Computed values

formula & symmetry & case & theory & result & observed \\
\hline
rhombohedral Pb$_3$SeO$_6$ & R$\bar{3}$ & - & HSE06 hybrid DFT & crystallographic density D$_x$ 9.035 g/cm³; mean nearest-neighbor separation 2.010 Å; length of lattice vector a 6.203 Å; c 13.18 Å; average first-shell bond length around the Pb site 2.717 Å & - \\
cubic MgCdGe & F$\bar{4}$3m & - & DFT-LDA & speed of sound (longitudinal, polycrystalline) 4.060 km s⁻¹; transverse sound velocity v$_t$ of the polycrystalline aggregate 2.052 km s⁻¹; Debye temperature Θ$_D$ from the average sound velocity 248.3 K & - \\
monoclinic Pb$_2$HgTe$_2$Cl$_2$ & C2/m & - & DFT-LDA & E$_{form}$ -0.66 eV per atom & - \\
orthorhombic Ge$_5$Si$_4$C & Imm2 & - & DFT (PBEsol) & mean atomic volume 18.9 Å³/atom & - \\
tetragonal Li$_2$CdGeTe$_4$ & I$\bar{4}$2m & - & PET-OMat-S (machine-learned potential) & E$_{form}$ -0.52 eV per atom & - \\
CaAgAs2 & P4/nmm & - & SOGGA & calculated energy band gap 0.00 eV & - \\
orthorhombic Pd$_6$CoAl$_2$ & Fmmm & under biaxial strain of +2% in the (001) plane, other dimensions fixed & DFT (PBEsol) & magnetic moment per atom 0.25 μB per atom & - \\
monoclinic PbTiAs$_2$O$_8$ & C2/m & +3% biaxial strain parallel to (010) & LC-ωPBE & calculated E$_g$ (direct) 9.800 eV & - \\
monoclinic La$_2$IrGe & P2$_1$/m & - & rVV10+SOC & calculated energy band gap 0.00 eV & - \\
monoclinic ScTi$_5$N$_6$ & C2/m & at a pressure of 4 GPa & r2SCAN meta-GGA & maximum distance from N to its first-shell neighbors 2.168 Å; relative change in volume ΔV/V$_0$ -1.389 % & - \\
tetragonal BaMgAg$_2$Al & I$\bar{4}$m2 & - & MACE-MPA-0 (machine-learned potential) & Voigt–Reuss–Hill shear modulus 15.04 GPa; E$_{Hill}$ 39.51 GPa; second-order elastic constant C$_{11}$ 53.04 GPa; second-order elastic constant C$_{12}$ 22.13 GPa; second-order elastic constant C$_{13}$ 29.93 GPa; second-order elastic constant C$_{33}$ 47.86 GPa & - \\
4H-SiC & P6$_3$mc & [1$\bar{1}$00]–[11$\bar{2}$0] shear strain: +3% & evGW@r2SCAN & calculated energy band gap 3.19 eV & unstrained SiC (4H, P63mc): band gap = 3.3 eV (approximate) \\
monoclinic Cu$_2$SnTe$_3$ & Cc & P1 configuration & DFT (PBEsol) & E$_{form}$ -0.10 eV per atom & Cu2SnTe3 (phase not stated): formation enthalpy = -118.7 kJ/mol (298 K, EMF) \\
monoclinic AgHg$_2$InS$_4$ & Cm & - & HSE06 hybrid DFT & calculated energy band gap 0.70 eV & - \\
monoclinic MnSnSe$_4$ & P2/m & moments aligned ↑↑↓↓ & HISS & largest local spin magnetic moment μ$_{spin}$ 3.887 μ_B & - \\
monoclinic Na$_2$CuF$_4$ & P2$_1$/c & under biaxial strain of +2.4% in the (010) plane, other dimensions fixed & vdW-DF & largest local spin magnetic moment μ$_{spin}$ 0.661 μ_B; total energy per atom referenced to zero strain 4.632 meV/atom; mean in-plane normal stress in the tension-positive convention 2.140 GPa & - \\